Cd3Hg2S4Se (R3m, no. 160), +3% biaxial strain in the (0001) plane; Stillinger-Weber (force field); E(ε) − E(0): 16.65 meV/atom; mean biaxial stress (tension positive): 3.360 GPa
ordered In0.5Ga0.5P (P3m1, no. 156), -0.75% uniaxial strain along [1-100]; LDA; E(ε) − E(0): 0.434 meV/atom; uniaxial stress σ (positive in tension): -0.833 GPa